- In₂Al₃P₂As₃(1 0 0) surface (C2), film thickness 4.5 Å: HISS EA 4.5 eV
- GeSe₂ (P3₁21): OFR2 enthalpy of formation -0.2 eV per atom [experiment: GeSe2 (phase not stated): formation enthalpy = -93.2 kJ/mol (298.15 K)]
- Ti₃Co₄Zn (R3̄m), substitutional Mn impurity at the Ti site (14-fold site), 1-in-12 replacement: GGA-PBEsol DOS near E_F (about ±0.4 eV) 0.660 states/eV per atom, spin polarization near E_F 28.30 %, total spin moment per cell 10.66 Bohr magnetons, largest on-site spin moment 3.025 Bohr magnetons
- durangite (NaAlAsO₄F), (0 1 0) surface plane, film thickness 8.5 Å: optPBE-vdW computed E_g 0.3 eV